First-principles data

Task: estimate the r2SCAN + Boltzmann transport result for hexagonal TiRuP [#189] (remark: this method missed its lab check; the lattice has imaginary phonons at 295 K in one or more functionals; the mean free path is too short for Boltzmann transport to be reliable).
Answer: electron-phonon resistivity at 673 K along [100] 1020 micro-ohm cm, electron-phonon resistivity at 673 K along [001] 284 micro-ohm cm and average electrical resistivity over crystal directions at 673 K, phonon scattering only 546 micro-ohm cm

Q: What does r2SCAN + Boltzmann transport give for orthorhombic CaAg₂ [#74] (remark: this method missed its lab check)?
A: The electron-phonon resistivity at 673 K along [100] is 13.3 micro-ohm cm, the phonon-limited electrical resistivity along b at 673 K is 24.5 micro-ohm cm, the electron-phonon resistivity at 673 K along [001] is 18.9 micro-ohm cm and the average electrical resistivity over crystal directions at 673 K, phonon scattering only is 17.8 micro-ohm cm.